Calculated properties

first transition state for Mo–O bond cleavage in MoO2(OH)-OMoO2OH (MoO3 cluster model) by HF in water, 3 further explicit waters, etchant at 1 mol/L, a path on which the metal first binds the new group; at this point: Mo-F forms and H transfer by ωB97M-V/SMD//B3LYP-D4 => Mo-F WBO (bond being formed) 0.06